interstitial F at the Σ3 (111)[1-10] symmetric tilt grain boundary in diamond-cubic Si, charge +1, one solute atom per 1.16 nm² / DD-PBE0 (remark: not checked against measurements; no finite-size charge correction) / ΔE_seg for the lowest-energy segregation site, bulk Si interstitial reference (negative = attractive): -0.08 eV